DFT results

PET-MAD-S 1.6 (machine-learned potential) run on InBPSb [Pmm2] finished: formation energy = 0.13 eV/atom
r2SCAN run on BaPd2Bi2 [P4/mmm] finished: formation energy = -0.57 eV/atom
PBE run on Co6MnO8 [Fm-3m] (remark: not the ground state) finished: formation energy = -0.81 eV/atom
PET-MAD-S 1.6 (machine-learned potential) run on ordered YMg1.5Cd2.5 [Amm2] finished: formation energy = -0.13 eV/atom
PBEsol run on ZnGeN2 [R3m] finished: formation energy = -0.12 eV/atom
MACE-MPA-0 (machine-learned potential) run on Ag2CoSn [Fm-3m] finished: formation energy = 0.34 eV/atom
PBEsol run on Rb2MoHgF6 [Fm-3m] finished: formation energy = -2.28 eV/atom
LAK run on V2O5 [I4/mmm] (remark: doubtful: it includes the strain energy of another functional's geometry) finished: formation energy = -2.31 eV/atom [observed: V2O5 (Pmmn): formation enthalpy -1551.3 kJ/mol (298 K)]
r2SCAN run on Pb2SnTiO6 [I4mm] finished: formation energy = -2.08 eV/atom
revPBE run on Ga5AlP3As3 [Pmm2] (remark: doubtful: it includes the strain energy of another functional's geometry) finished: formation energy = -0.37 eV/atom
LAK run on InBP2 [R3m] (remark: doubtful: it includes the strain energy of another functional's geometry) finished: formation energy = 0.08 eV/atom
LDA run on BP [P-6m2], relaxed from the WC structure type finished: formation energy = 0.83 eV/atom [observed: BP (cubic, F-43m): formation enthalpy -115.5 kJ/mol (298 K)]
PBEsol run on Nb5C6 [P6_3/mcm] finished: formation energy = -0.13 eV/atom
PBE run on TiTaC2 [P4/mmm] finished: formation energy = -0.83 eV/atom
PBE run on wurtzite BeSe finished: formation energy = -0.79 eV/atom
optB88-vdW run on Pb6HgZnSe8 [P2/m] finished: formation energy = -0.52 eV/atom
r2SCAN run on ordered Sn0.625Ge0.375 [Cm], Cm-ordered, unlike-pair fraction 75% finished: formation energy = 0.06 eV/atom
PET-OMat-S (machine-learned potential) run on HfW2TaSi4 [Pm] finished: formation energy = -0.28 eV/atom
PET-OMat-S (machine-learned potential) run on TaWCN [P-6] finished: formation energy = -0.39 eV/atom
revPBE run on ordered TiSi0.5Ge1.5 [C222_1] (remark: doubtful: it includes the strain energy of another functional's geometry) finished: formation energy = -0.41 eV/atom
SevenNet-0+D3(BJ) (machine-learned potential) run on Ta2O5 [Pbam] (remark: doubtful: it relaxed to a cell whose proportions differ from the given one's by over 8%) finished: formation energy = -2.77 eV/atom [observed: Ta2O5 (phase not stated): formation enthalpy -2050 kJ/mol (298 K)]
PBEsol run on Pb2CdI6 [P3m1] (remark: doubtful: it includes the strain energy of another functional's geometry) finished: formation energy = -0.80 eV/atom
PBE run on FePtB2 [Imma] (remark: doubtful: it includes the strain energy of another functional's geometry) finished: formation energy = -0.09 eV/atom
SevenNet-l3i5+D3(BJ) (machine-learned potential) run on InGa3Se4 [P3m1] finished: formation energy = -0.52 eV/atom
PBE run on AuAg2In3 [Fmm2] (remark: doubtful: it includes the strain energy of another functional's geometry) finished: formation energy = 0.00 eV/atom
PBE run on MgNiO2 [Fd-3m] finished: formation energy = -1.61 eV/atom
PBEsol run on Nb3CN2 [P-3m1] finished: formation energy = -1.03 eV/atom
optB88-vdW run on HfTaTi2Si4 [Pmmm] (remark: doubtful: it includes the strain energy of another functional's geometry) finished: formation energy = -0.34 eV/atom
PBEsol run on TaWMoP3 [R3] finished: formation energy = -0.74 eV/atom
PBEsol run on TlAu3S2 [C2/m] (remark: doubtful: it includes the strain energy of another functional's geometry) finished: formation energy = 0.02 eV/atom
PET-OMat-S (machine-learned potential) run on ZrCrMo4N6 [P3m1] finished: formation energy = -0.61 eV/atom
PET-OMat-S (machine-learned potential) run on In2AlSb2As [P3m1] finished: formation energy = -0.17 eV/atom